First-principles data

We ran r²SCAN on Ag₂Ga₂Zn [Cmc2₁, no. 36] and found that its electrons per atom (filled shells, Ga 4p) is 2.6 and its band centre from the Fermi level (filled shells, Ga 4p) is -3.74 eV.
When Au₂Ga₂LaMg [P3̄m1, no. 164] is calculated with r²SCAN, the elastic constant (C11) is 171 GPa, the elastic constant (C12) is 85.2 GPa, the elastic constant (C13) is 49.0 GPa, the elastic constant (C33) is 123 GPa, the elastic constant (C44) is 32.9 GPa and the elastic constant (C14) is 5.9 GPa.